First-principles data

PBEsol predicts that Ga_In× in indium gallium oxide (InGaO3) [R-3, no. 148] (40-atom host supercell, chemical potentials taken from the elemental phases) has an E_form of -0.47 eV.

PBEsol predicts that the (110) surface of EuS [Fm-3m] (6.1 Å film) has a vacuum work function of 2.63 eV. Experiment gives EuS (cubic, Fm-3m) a work function of 3.3 eV.

PBE gives a (11-20)-oriented film of gallium aluminum nitride (GaAlN2) (~8 Å thick, outermost Ga replaced by B) an electron affinity χ of 3.20 eV.

r2SCAN predicts that rhombohedral BiFeO3 [R3c] has a maximum spin magnetic moment on a single atom of 3.746 Bohr magnetons. Experiment gives it an ordered moment of 3.7 μB (perovskite, for Fe, neutron diffraction).

PBE gives a (010) slab of GaB2N2As [Cm, no. 8] (film thickness 9.1 Å) (remark: doubtful: the cells may differ in a second way, such as a distortion that only some of them made, so their differences needn't come from the stated change) an electron affinity χ of 3.87 eV.

AM05 predicts that the (010) surface of HfTiN [Cmmm] (3.7 Å film) (remark: doubtful: it includes the strain energy of another functional's geometry) has a surface formation energy of 2.85 J m-2.

PBE+D3(BJ) predicts that S_Se× (site 1 of 2) in Hf2SSe2Te [P3m1, no. 156] (24-atom host supercell, chemical potentials taken from the elemental phases) has an E_form of -0.51 eV.

PBE predicts that a (001) slab of bcc Nb (film thickness 14.7 Å) has a DOS near EF (about ±0.2 eV) of 1.161 states/eV per atom.